First-principles data

r2SCAN+rVV10 predicts that the reaction Mg-O-H* + Ti(OMe)4 → Mg-O-Ti(OMe)3* + MeOH (next cycle's ligand exchange; following O-H* + MgCp2 → O-Mg(C5H5)* + CpH and then O-Mg(C5H5)* + H2O → O-Mg(OH)* + CpH; the grafted Mg is bonded to two O and one OH of the surface) on α-cristobalite SiO2(101) with 4.9 single silanols per nm² (1.63 nm² cell) (remark: the starting surface has a lower form) has a zero-point correction to the barrier height measured from the adsorbed reactants of -0.11 eV, a ΔZPE‡ relative to the separated reactants of -0.04 eV, a vibrational zero-point contribution to the adsorption energy ΔE_ads in the pre-reaction complex of 0.07 eV and a ZPE correction to the reaction energy from separated reactants to separated products of 0.02 eV.